First-principles data

PBEsol gives Cu at the Co position (6-fold site) in Co2PdNiGe4 [Pm] (25% Cu-doped) a density of states within about 0.4 eV of the Fermi level of 0.359 states/eV per atom.
PBE gives Ta4AlC3 [P6_3/mmc] a density of states within about 0.4 eV of the Fermi level of 0.301 states/eV per atom.
PBE gives C54 titanium disilicide a density of states within about 0.4 eV of the Fermi level of 0.355 states/eV per atom.
PBEsol gives FeCo2Ni [P4/mmm] (remark: doubtful) a density of states within about 0.4 eV of the Fermi level of 0.951 states/eV per atom and a spin polarisation near the Fermi level of -49.43 %.
WC predicts that Ga at the Cu position in CuZnSe2 [R3m] (1 out of 7) has a density of states within about 0.4 eV of the Fermi level of 0.435 states/eV per atom.
AM05 predicts that PbGeCSi [R3m] has a density of states within about 0.4 eV of the Fermi level of 0.110 states/eV per atom.
PBEsol gives S substituting for N (next to 6 Nb) in TaNb3N4 [P-6m2] (1 in 16) a density of states within about 0.4 eV of the Fermi level of 0.111 states/eV per atom.
PBE gives LaB5C [P4mm] a density of states within about 0.4 eV of the Fermi level of 0.241 states/eV per atom.